First-principles data

When the bcc Mo Σ11 (332)[1-10] symmetric tilt grain boundary containing H (solute coverage of one atom per 0.93 nm²) is calculated with GGA-PBEsol (remark: the same calculation in r2SCAN missed its lab check), the segregation energy from interstitial solution in bulk molybdenum to the energetically most favourable site (negative if bound) is -0.85 eV.